Computed values

KSbS2 (P-3m1) | HISS | elastic stiffness c13: 22.97 GPa | elastic stiffness c33: 81.68 GPa | elastic stiffness c44: 20.92 GPa | Poisson's ratio (Voigt–Reuss–Hill average): 0.265 | longitudinal sound velocity v_l (polycrystalline): 4.667 km s⁻¹ | transverse sound velocity v_t of the polycrystalline aggregate: 2.639 km s⁻¹
CsRbK2Se2 (P4mm) | GGA-PBEsol | elastic stiffness c13: 12.65 GPa | elastic stiffness c33: 29.54 GPa | elastic stiffness c44: 5.00 GPa | Poisson's ratio (Voigt–Reuss–Hill average): 0.318 | longitudinal sound velocity v_l (polycrystalline): 2.701 km s⁻¹ | transverse sound velocity v_t of the polycrystalline aggregate: 1.396 km s⁻¹
RbNa2BN2 (I4/mmm) | GGA-PBEsol | elastic stiffness c13: 33.28 GPa | elastic stiffness c33: 67.26 GPa | elastic stiffness c44: 8.25 GPa | Poisson's ratio (Voigt–Reuss–Hill average): 0.340 | longitudinal sound velocity v_l (polycrystalline): 4.708 km s⁻¹ | transverse sound velocity v_t of the polycrystalline aggregate: 2.320 km s⁻¹
Fr2KH3 (I4/mmm) | LDA+SOC | elastic stiffness c13: 2.95 GPa | elastic stiffness c33: 35.92 GPa | elastic stiffness c44: 7.19 GPa | Poisson's ratio (Voigt–Reuss–Hill average): 0.193 | longitudinal sound velocity v_l (polycrystalline): 2.244 km s⁻¹ | transverse sound velocity v_t of the polycrystalline aggregate: 1.384 km s⁻¹
La3Sn (I4/mmm) | GGA-PBEsol | elastic stiffness c13: 26.48 GPa | elastic stiffness c33: 73.11 GPa | elastic stiffness c44: 27.65 GPa | direction-averaged Drude plasma frequency: 4.482 eV | ω_p (basal plane): 4.621 eV | intraband plasma energy for polarisation parallel to the c axis: 4.191 eV
MnFe2ZnN (P4/mmm) | GGA-PBEsol | elastic stiffness c13: 131.7 GPa | elastic stiffness c33: 477.9 GPa | elastic stiffness c44: 107.5 GPa | max. atomic spin moment m_s: 1.318 Bohr magnetons | Poisson's ratio (Voigt–Reuss–Hill average): 0.279 | longitudinal sound velocity v_l (polycrystalline): 6.943 km s⁻¹
Ba2PtSe (R-3m) | GGA-PBEsol | elastic stiffness c13: 32.58 GPa | elastic stiffness c33: 59.54 GPa | elastic stiffness c44: 29.84 GPa | Poisson's ratio (Voigt–Reuss–Hill average): 0.288 | longitudinal sound velocity v_l (polycrystalline): 3.163 km s⁻¹ | transverse sound velocity v_t of the polycrystalline aggregate: 1.726 km s⁻¹
Nb3Co2Ga3 (P-62m) | GGA-PBEsol | elastic stiffness c13: 149.8 GPa | elastic stiffness c33: 226.1 GPa | elastic stiffness c44: 102.8 GPa | max. atomic spin moment m_s: 0.617 Bohr magnetons | Poisson's ratio (Voigt–Reuss–Hill average): 0.312 | longitudinal sound velocity v_l (polycrystalline): 5.693 km s⁻¹
YTiZr (P3m1) | GGA-PBEsol | elastic stiffness c13: 38.79 GPa | elastic stiffness c33: 132.1 GPa | elastic stiffness c44: 22.18 GPa | direction-averaged Drude plasma frequency: 3.933 eV | ω_p (basal plane): 4.120 eV | intraband plasma energy for polarisation parallel to the c axis: 3.530 eV
AgZn2AlTe4 (I-42m) | GGA-PBEsol | elastic stiffness c13: 41.63 GPa | elastic stiffness c33: 67.50 GPa | elastic stiffness c44: 28.11 GPa | Poisson's ratio (Voigt–Reuss–Hill average): 0.318 | longitudinal sound velocity v_l (polycrystalline): 3.737 km s⁻¹ | transverse sound velocity v_t of the polycrystalline aggregate: 1.930 km s⁻¹
Sr2SeH2 (I4/mmm) | GGA-PBEsol | elastic stiffness c13: 22.34 GPa | elastic stiffness c33: 75.96 GPa | elastic stiffness c44: 18.07 GPa | Poisson's ratio (Voigt–Reuss–Hill average): 0.268 | longitudinal sound velocity v_l (polycrystalline): 4.181 km s⁻¹ | transverse sound velocity v_t of the polycrystalline aggregate: 2.353 km s⁻¹
WRh2Al (P4/mmm) | GGA-PBEsol | elastic stiffness c13: 189.0 GPa | elastic stiffness c33: 378.3 GPa | elastic stiffness c44: 178.6 GPa | Poisson's ratio (Voigt–Reuss–Hill average): 0.262 | longitudinal sound velocity v_l (polycrystalline): 6.056 km s⁻¹ | transverse sound velocity v_t of the polycrystalline aggregate: 3.441 km s⁻¹
La2AsS (P4/mmm) | HISS | elastic stiffness c13: 25.85 GPa | elastic stiffness c33: 193.6 GPa | elastic stiffness c44: 34.13 GPa | Poisson's ratio (Voigt–Reuss–Hill average): 0.248 | longitudinal sound velocity v_l (polycrystalline): 4.997 km s⁻¹ | transverse sound velocity v_t of the polycrystalline aggregate: 2.893 km s⁻¹
PdCuAl2 (P4/mmm) | GGA-PBEsol | elastic stiffness c13: 140.5 GPa | elastic stiffness c33: 177.9 GPa | elastic stiffness c44: 101.8 GPa | Poisson's ratio (Voigt–Reuss–Hill average): 0.341 | longitudinal sound velocity v_l (polycrystalline): 5.728 km s⁻¹ | transverse sound velocity v_t of the polycrystalline aggregate: 2.811 km s⁻¹
Mg2Be3STe4 (R3m) | GGA-PBEsol | elastic stiffness c13: 29.24 GPa | elastic stiffness c33: 116.9 GPa | elastic stiffness c44: 14.17 GPa | Poisson's ratio (Voigt–Reuss–Hill average): 0.333 | longitudinal sound velocity v_l (polycrystalline): 4.205 km s⁻¹ | transverse sound velocity v_t of the polycrystalline aggregate: 2.104 km s⁻¹
ScHBrI (R3m) | HSE06+D3(BJ) | elastic stiffness c13: 7.71 GPa | elastic stiffness c33: 47.72 GPa | elastic stiffness c44: 9.78 GPa | Poisson's ratio (Voigt–Reuss–Hill average): 0.245
LiZrNO (P-6m2) | GGA-PBEsol | elastic stiffness c13: 63.97 GPa | elastic stiffness c33: 470.1 GPa | elastic stiffness c44: 95.04 GPa | Poisson's ratio (Voigt–Reuss–Hill average): 0.330
LiAgB2Se4 (I-4) | GGA-PBEsol | elastic stiffness c13: 59.85 GPa | elastic stiffness c33: 79.02 GPa | elastic stiffness c44: 35.37 GPa | Poisson's ratio (Voigt–Reuss–Hill average): 0.328 | longitudinal sound velocity v_l (polycrystalline): 4.539 km s⁻¹ | transverse sound velocity v_t of the polycrystalline aggregate: 2.295 km s⁻¹
CuGa3P2S2 (P-4m2) | SG4 | elastic stiffness c13: 67.62 GPa | elastic stiffness c33: 121.8 GPa | elastic stiffness c44: 54.11 GPa | Poisson's ratio (Voigt–Reuss–Hill average): 0.290 | longitudinal sound velocity v_l (polycrystalline): 5.745 km s⁻¹ | transverse sound velocity v_t of the polycrystalline aggregate: 3.122 km s⁻¹
ZrZn2Ge (P4/mmm) | GGA-PBEsol | elastic stiffness c13: 73.58 GPa | elastic stiffness c33: 163.4 GPa | elastic stiffness c44: 66.26 GPa | direction-averaged Drude plasma frequency: 6.093 eV | ω_p (basal plane): 6.234 eV | intraband plasma energy for polarisation parallel to the c axis: 5.801 eV
TiRuNiAl (P4mm) | r²SCAN | elastic stiffness c13: 119.5 GPa | elastic stiffness c33: 357.9 GPa | elastic stiffness c44: 91.76 GPa | Poisson's ratio (Voigt–Reuss–Hill average): 0.284 | longitudinal sound velocity v_l (polycrystalline): 6.760 km s⁻¹ | transverse sound velocity v_t of the polycrystalline aggregate: 3.715 km s⁻¹
Mg2HgZnS4 (R3m) | GGA-PBEsol | elastic stiffness c13: 43.29 GPa | elastic stiffness c33: 103.3 GPa | elastic stiffness c44: 15.90 GPa | Poisson's ratio (Voigt–Reuss–Hill average): 0.360 | longitudinal sound velocity v_l (polycrystalline): 4.607 km s⁻¹ | transverse sound velocity v_t of the polycrystalline aggregate: 2.152 km s⁻¹
LiTlMoF6 (P312) | GGA-PBEsol | elastic stiffness c13: 19.65 GPa | elastic stiffness c33: 38.74 GPa | elastic stiffness c44: 12.25 GPa | max. atomic spin moment m_s: 1.237 Bohr magnetons | Poisson's ratio (Voigt–Reuss–Hill average): 0.370 | longitudinal sound velocity v_l (polycrystalline): 2.851 km s⁻¹
TiSiC2 (P3m1) | GGA-PBEsol | elastic stiffness c13: 136.6 GPa | elastic stiffness c33: 187.5 GPa | elastic stiffness c44: 71.86 GPa | Poisson's ratio (Voigt–Reuss–Hill average): 0.311 | longitudinal sound velocity v_l (polycrystalline): 8.848 km s⁻¹ | transverse sound velocity v_t of the polycrystalline aggregate: 4.634 km s⁻¹